Relaxed structures from a DFT study of these cases:
- the reaction Ag* + Cl* + Hhfac(g) → Ag(hfac)* + HCl(g) at a top Ag atom (originally bonded to 4 Cl) on AgCl(100)
- the reaction Ag(hfac)* → Ag vacancy + Ag(hfac)(g) at a top Ag atom (originally bonded to 4 Cl) on AgCl(100)
- the reaction Ag* + Cl* → Ag vacancy + AgCl(g) at a top Ag atom (originally bonded to 4 Cl) on AgCl(100)
- the reaction Ag* + Cl* + Hhfac(g) → Ag vacancy + Ag(hfac)(g) + HCl(g) at a top Ag atom (originally bonded to 4 Cl) on AgCl(100)
- the etch reaction AgCl(s) + Hhfac(g) → Ag(hfac)(g) + HCl(g) of bulk AgCl (Fm-3m)
- a top Ag atom (originally bonded to 4 Cl) carrying 1 hfac (the surface has 1 Cl fewer) on AgCl(100)

They can include metastable forms and reference structures, such as a clean host or a free molecule. Learned potentials proposed many of the starting structures, and made any amorphous part.

A slab (Ag48C5Cl47F6HO2), relaxed in r2SCAN+rVV10 with the first 24 atoms held:
109
Lattice="14.0213 0 0 5.3928 12.9428 0 0 0 27.5" pbc="T T F"
Cl 13.381 0.359 6.003
Cl 8.549 1.81 6.003
Cl 2.591 2.523 6
Cl 11.781 3.973 6.004
Cl 5.829 4.673 6.002
Cl 15.015 6.129 6.002
Cl 9.067 6.83 6.003
Cl 4.235 8.28 6.004
Cl 12.298 8.995 6
Cl 7.466 10.445 6.003
Cl 15.536 11.145 6.001
Cl 10.701 12.6 6.002
Ag 2.151 0.053 6.426
Ag 11.001 1.276 6.421
Ag 5.385 2.205 6.422
Ag 14.23 3.431 6.425
Ag 8.618 4.361 6.425
Ag 3.445 5.585 6.424
Ag 11.858 6.525 6.427
Ag 6.687 7.746 6.421
Ag 15.091 8.678 6.423
Ag 9.914 9.901 6.424
Ag 18.325 10.831 6.424
Ag 13.153 12.059 6.423
Ag 3.265 2.146 8.638
Ag 4.276 7.548 8.639
Ag 16.203 10.76 8.644
Ag 11.842 3.217 8.676
Ag 15.107 5.358 8.66
Ag 9.738 6.45 8.651
Ag 12.94 8.597 8.679
Ag 7.513 9.701 8.689
Ag 10.762 11.862 8.67
Ag 5.415 12.93 8.676
Ag 8.598 1.065 8.757
Ag 6.506 4.326 8.777
Cl 11.22 0.529 9.008
Cl 6.012 1.676 9.034
Cl 14.508 2.653 8.986
Cl 9.178 3.779 9.022
Cl 3.801 4.826 9.036
Cl 12.424 5.926 9.015
Cl 6.983 6.971 9.033
Cl 15.613 8.094 9.004
Cl 10.21 9.127 8.996
Cl 4.856 10.29 9.015
Cl 13.435 11.301 8.975
Cl 8.142 12.413 9.005
Cl 3.256 2.116 11.389
Cl 15.098 5.342 11.433
Cl 4.217 7.623 11.388
Cl 16.121 10.826 11.431
Cl 0.011 0.008 11.459
Cl 11.837 3.228 11.493
Cl 9.768 6.49 11.462
Cl 12.964 8.584 11.515
Cl 7.495 9.78 11.462
Cl 10.866 11.835 11.467
Ag 11.337 0.519 11.741
Cl 8.562 1.199 11.748
Cl 6.62 4.331 11.748
Ag 10.198 9.202 11.742
Ag 13.481 11.244 11.692
Ag 14.591 2.669 11.769
Ag 3.821 4.882 11.761
Ag 6.935 7.076 11.764
Ag 5.885 1.616 11.876
Ag 9.247 3.829 11.86
Ag 12.459 5.892 11.885
Ag 15.633 8.071 11.875
Ag 4.844 10.25 11.937
Ag 8.137 12.436 11.921
Ag 8.839 6.236 13.838
Ag 3.585 7.104 14.021
Ag 15.28 10.298 13.98
Ag 18.709 12.415 14.021
Ag 13.671 12.87 13.983
Ag 2.619 1.924 14.064
Ag 14.422 4.915 14.066
Ag 12.264 7.992 14.056
Ag 10.09 11.374 14.081
Ag 11.213 2.968 14.162
Ag 6.246 3.35 14.226
Ag 6.796 9.591 14.214
Cl 3.795 4.464 14.35
Cl 4.967 0.94 14.414
Cl 6.295 7.205 14.365
Cl 9.787 8.878 14.394
Cl 17.738 9.867 14.425
Cl 11 0.525 14.459
Cl 14.201 2.468 14.491
Cl 11.513 5.406 14.5
Cl 14.917 7.354 14.472
Cl 7.216 12.005 14.512
Cl 12.921 10.608 14.737
O 8.055 4.566 15.225
O 7.897 1.826 15.257
C 8.08 1.985 16.492
C 8.255 4.411 16.459
F 9.097 6.633 16.611
F 14.394 12.782 16.905
F 6.869 0.089 17.197
C 8.274 3.2 17.15
C 8.056 0.697 17.334
C 8.413 5.698 17.291
F 7.201 6.205 17.569
H 8.427 3.205 18.217
F 9.048 5.492 18.45
F 8.265 0.912 18.636

A slab (Ag48C5Cl47F6HO2), relaxed in r2SCAN+rVV10 with the first 24 atoms held:
109
Lattice="14.0213 0 0 5.3928 12.9428 0 0 0 27.5" pbc="T T F"
Cl 13.381 0.359 6.003
Cl 8.549 1.81 6.003
Cl 2.591 2.523 6
Cl 11.781 3.973 6.004
Cl 5.829 4.673 6.002
Cl 15.015 6.129 6.002
Cl 9.067 6.83 6.003
Cl 4.235 8.28 6.004
Cl 12.298 8.995 6
Cl 7.466 10.445 6.003
Cl 15.536 11.145 6.001
Cl 10.701 12.6 6.002
Ag 2.151 0.053 6.426
Ag 11.001 1.276 6.421
Ag 5.385 2.205 6.422
Ag 14.23 3.431 6.425
Ag 8.618 4.361 6.425
Ag 3.445 5.585 6.424
Ag 11.858 6.525 6.427
Ag 6.687 7.746 6.421
Ag 15.091 8.678 6.423
Ag 9.914 9.901 6.424
Ag 18.325 10.831 6.424
Ag 13.153 12.059 6.423
Ag 3.269 2.143 8.64
Ag 9.74 6.451 8.648
Ag 4.277 7.548 8.645
Ag 16.205 10.754 8.645
Ag 11.849 3.212 8.675
Ag 15.111 5.358 8.662
Ag 12.943 8.591 8.678
Ag 7.515 9.694 8.689
Ag 10.765 11.864 8.673
Ag 5.416 12.929 8.674
Ag 8.598 1.062 8.751
Ag 6.51 4.325 8.779
Cl 11.225 0.524 9.005
Cl 6.009 1.678 9.038
Cl 14.516 2.651 8.986
Cl 9.181 3.776 9.019
Cl 3.804 4.826 9.036
Cl 12.426 5.921 9.013
Cl 6.981 6.969 9.034
Cl 15.617 8.091 9.005
Cl 10.213 9.128 8.995
Cl 4.86 10.287 9.017
Cl 13.436 11.298 8.975
Cl 8.143 12.409 9.005
Cl 3.262 2.115 11.392
Cl 15.104 5.344 11.435
Cl 4.222 7.625 11.398
Cl 16.119 10.817 11.428
Cl 0.016 0.009 11.455
Cl 11.848 3.223 11.487
Cl 9.763 6.487 11.454
Cl 12.962 8.566 11.511
Cl 7.5 9.774 11.465
Cl 10.871 11.837 11.466
Ag 11.338 0.513 11.738
Cl 8.57 1.205 11.727
Ag 10.204 9.201 11.737
Ag 13.481 11.222 11.691
Ag 14.595 2.673 11.773
Cl 6.618 4.328 11.758
Ag 3.826 4.886 11.759
Ag 6.93 7.073 11.772
Ag 5.895 1.616 11.891
Ag 9.252 3.83 11.856
Ag 12.455 5.883 11.887
Ag 15.637 8.071 11.895
Ag 4.842 10.261 11.935
Ag 8.135 12.434 11.91
Ag 8.834 6.234 13.828
Ag 13.55 12.899 13.943
Ag 3.589 7.105 14.033
Ag 15.297 10.333 13.996
Ag 18.706 12.439 14.022
Ag 2.606 1.917 14.055
Ag 14.414 4.903 14.061
Ag 12.278 7.977 14.064
Ag 10.058 11.365 14.072
Ag 11.19 2.943 14.156
Ag 6.23 3.369 14.247
Ag 6.788 9.584 14.205
Cl 3.781 4.461 14.349
Cl 10.974 0.498 14.439
Cl 4.959 0.931 14.413
Cl 6.294 7.196 14.386
Cl 9.802 8.866 14.385
Cl 17.747 9.867 14.425
Cl 14.188 2.457 14.5
Cl 11.499 5.382 14.49
Cl 14.912 7.341 14.476
Cl 7.21 11.999 14.509
Cl 12.932 10.607 14.724
O 8.061 4.574 15.234
O 7.882 1.84 15.251
C 8.094 1.987 16.483
C 8.298 4.41 16.459
F 9.097 6.653 16.587
F 14.397 12.775 16.872
C 8.322 3.194 17.143
F 6.877 0.095 17.19
C 8.071 0.693 17.317
C 8.495 5.687 17.299
F 7.299 6.156 17.689
H 8.506 3.19 18.206
F 9.23 5.472 18.397
F 8.295 0.899 18.619

A slab (Ag48C5Cl47F6HO2), relaxed in r2SCAN+rVV10 with the first 24 atoms held:
109
Lattice="14.0213 0 0 5.3928 12.9428 0 0 0 27.5" pbc="T T F"
Cl 13.381 0.359 6.003
Cl 8.549 1.81 6.003
Cl 2.591 2.523 6
Cl 11.781 3.973 6.004
Cl 5.829 4.673 6.002
Cl 15.015 6.129 6.002
Cl 9.067 6.83 6.003
Cl 4.235 8.28 6.004
Cl 12.298 8.995 6
Cl 7.466 10.445 6.003
Cl 15.536 11.145 6.001
Cl 10.701 12.6 6.002
Ag 2.151 0.053 6.426
Ag 11.001 1.276 6.421
Ag 5.385 2.205 6.422
Ag 14.23 3.431 6.425
Ag 8.618 4.361 6.425
Ag 3.445 5.585 6.424
Ag 11.858 6.525 6.427
Ag 6.687 7.746 6.421
Ag 15.091 8.678 6.423
Ag 9.914 9.901 6.424
Ag 18.325 10.831 6.424
Ag 13.153 12.059 6.423
Ag 8.6 1.045 8.64
Ag 0.025 0.018 8.676
Ag 3.258 2.179 8.724
Ag 11.835 3.233 8.673
Ag 15.105 5.387 8.654
Ag 9.733 6.465 8.66
Ag 4.308 7.538 8.658
Ag 12.978 8.627 8.662
Ag 7.571 9.669 8.679
Ag 16.2 10.799 8.664
Ag 10.784 11.853 8.677
Ag 6.464 4.303 8.772
Cl 11.324 0.532 8.99
Cl 14.558 2.681 9.021
Cl 9.135 3.802 9.041
Cl 3.761 4.826 9.011
Cl 12.451 5.945 8.993
Cl 6.946 6.941 9.036
Cl 15.702 8.12 8.999
Cl 10.212 9.139 8.997
Cl 4.941 10.272 8.993
Cl 13.432 11.3 9.005
Cl 8.131 12.464 8.995
Cl 5.932 1.678 9.052
Cl 8.592 1.041 11.391
Cl 15.076 5.429 11.441
Cl 9.777 6.496 11.434
Cl 12.984 8.681 11.445
Cl 16.218 10.825 11.419
Cl 0.056 0.059 11.514
Cl 11.806 3.232 11.454
Cl 4.243 7.559 11.493
Cl 7.55 9.668 11.485
Cl 10.695 11.838 11.466
Cl 3.315 2.289 11.639
Ag 4.88 10.31 11.744
Ag 8.048 12.345 11.731
Ag 11.293 0.552 11.772
Ag 14.513 2.762 11.79
Ag 9.122 3.81 11.797
Cl 6.338 4.346 11.782
Ag 3.693 4.935 11.838
Ag 12.42 5.973 11.81
Ag 7.052 6.979 11.798
Ag 10.253 9.152 11.844
Ag 5.962 1.589 11.921
Ag 15.625 8.172 11.882
Ag 13.478 11.356 11.88
Ag 3.675 0.989 13.846
Ag 4.933 7.061 13.897
Ag 9.162 0.434 13.993
Ag 13.51 7.889 14.004
Ag 12.28 2.777 14.093
Ag 15.587 4.698 14.092
Ag 9.987 5.712 14.078
Ag 8.257 9.277 14.128
Ag 16.616 10.079 14.099
Ag 11.353 11.073 14.054
Ag 5.675 12.434 14.14
Ag 6.352 3.461 14.314
Cl 6.53 0.545 14.397
Cl 0.988 2.328 14.414
Cl 8.959 3.218 14.378
Cl 7.691 6.858 14.432
Cl 5.016 9.775 14.384
Cl 14.226 10.605 14.443
Cl 11.755 0.315 14.477
Cl 12.491 5.311 14.473
Cl 15.985 7.114 14.479
Cl 10.977 8.664 14.489
Cl 8.134 11.73 14.672
O 4.347 2.633 15.315
O 4.997 5.264 15.295
C 4.159 2.831 16.544
C 4.715 5.192 16.521
F 4.504 7.557 16.653
F 2.488 1.214 16.989
F 4.553 0.574 17.12
C 4.312 4.048 17.208
C 4.914 6.479 17.342
C 3.722 1.599 17.356
F 6.219 6.643 17.61
H 4.127 4.102 18.269
F 4.253 6.463 18.504
F 3.705 1.822 18.675

A slab (Ag48C5Cl47F6HO2), relaxed in r2SCAN+rVV10 with the first 24 atoms held:
109
Lattice="14.0213 0 0 5.3928 12.9428 0 0 0 27.5" pbc="T T F"
Cl 13.381 0.359 6.003
Cl 8.549 1.81 6.003
Cl 2.591 2.523 6
Cl 11.781 3.973 6.004
Cl 5.829 4.673 6.002
Cl 15.015 6.129 6.002
Cl 9.067 6.83 6.003
Cl 4.235 8.28 6.004
Cl 12.298 8.995 6
Cl 7.466 10.445 6.003
Cl 15.536 11.145 6.001
Cl 10.701 12.6 6.002
Ag 2.151 0.053 6.426
Ag 11.001 1.276 6.421
Ag 5.385 2.205 6.422
Ag 14.23 3.431 6.425
Ag 8.618 4.361 6.425
Ag 3.445 5.585 6.424
Ag 11.858 6.525 6.427
Ag 6.687 7.746 6.421
Ag 15.091 8.678 6.423
Ag 9.914 9.901 6.424
Ag 18.325 10.831 6.424
Ag 13.153 12.059 6.423
Ag 11.832 3.203 8.646
Ag 7.551 9.695 8.649
Ag 10.818 11.815 8.645
Ag 0.02 0.009 8.663
Ag 8.63 1.068 8.666
Ag 3.263 2.191 8.676
Ag 6.485 4.337 8.73
Ag 15.067 5.389 8.69
Ag 4.308 7.544 8.665
Ag 12.968 8.613 8.662
Ag 16.226 10.78 8.66
Ag 9.693 6.453 8.785
Cl 11.285 0.516 8.999
Cl 5.972 1.676 9
Cl 14.555 2.693 8.993
Cl 3.762 4.849 9.02
Cl 6.988 6.987 9.007
Cl 15.678 8.097 9
Cl 10.185 9.073 9.03
Cl 4.918 10.266 9.002
Cl 13.465 11.281 8.991
Cl 8.177 12.436 8.977
Cl 9.167 3.847 9.058
Cl 12.373 5.956 9.052
Cl 0.032 0.034 11.415
Cl 8.582 1.066 11.429
Cl 11.827 3.204 11.404
Cl 16.224 10.824 11.44
Cl 10.79 11.793 11.413
Cl 3.289 2.244 11.509
Cl 15.045 5.394 11.487
Cl 4.285 7.567 11.466
Cl 13.004 8.645 11.454
Cl 7.482 9.723 11.477
Cl 6.517 4.443 11.626
Ag 5.914 1.567 11.725
Ag 8.128 12.489 11.689
Ag 14.526 2.699 11.775
Ag 3.731 4.916 11.833
Ag 12.345 5.952 11.811
Cl 9.545 6.504 11.841
Ag 6.919 7.097 11.823
Ag 15.649 8.133 11.824
Ag 10.318 9.122 11.8
Ag 13.496 11.329 11.827
Ag 11.324 0.568 11.874
Ag 9.202 3.774 11.938
Ag 4.844 10.327 11.886
Ag 6.995 3.194 13.852
Ag 8.254 9.311 13.851
Ag 9.183 0.274 14.021
Ag 12.359 2.62 14.019
Ag 16.727 10.077 14.019
Ag 11.413 11.313 14.042
Ag 15.59 4.934 14.109
Ag 4.747 6.858 14.116
Ag 13.258 7.823 14.069
Ag 5.807 12.248 14.106
Ag 3.531 1.727 14.157
Cl 8.249 12.032 14.322
Cl 6.017 0.868 14.437
Cl 9.706 2.698 14.423
Cl 12.137 5.375 14.397
Cl 14.97 2.504 14.478
Cl 4.298 4.45 14.504
Ag 9.57 5.747 14.461
Cl 15.763 7.457 14.502
Cl 10.931 8.916 14.506
Cl 5.166 9.296 14.47
Cl 14.189 10.802 14.459
Cl 17.444 12.799 14.452
O 8.119 7.56 15.302
O 7.596 4.834 15.406
C 7.578 7.535 16.436
C 7.089 5.149 16.509
F 7.826 9.913 16.51
F 6.374 2.879 16.697
C 7.037 6.422 17.075
C 7.55 8.839 17.26
C 6.508 4.018 17.382
F 6.36 9.037 17.842
F 5.309 4.345 17.885
H 6.595 6.543 18.054
F 8.475 8.778 18.232
F 7.332 3.777 18.418

A molecule (AgC5F6HO2), relaxed in r2SCAN+rVV10:
15
AgC5F6HO2
Ag 0.618 -1.178 2.849
O -0.877 0.218 2.073
C -0.873 0.505 0.852
C -1.999 1.501 0.491
F -1.855 2.63 1.201
F -3.192 0.972 0.8
F -2.028 1.839 -0.807
C -0.041 0.078 -0.19
C 1.035 -0.813 -0.107
C 1.798 -1.119 -1.416
F 3.085 -0.762 -1.289
F 1.306 -0.484 -2.491
F 1.761 -2.435 -1.671
O 1.517 -1.435 0.87
H -0.254 0.482 -1.166
